Simulation summary

Within HSE06 hybrid DFT, ZrNbRuC (P6$_{3}$mc) is found to have a volume per atom of 14.4 Å3/atom.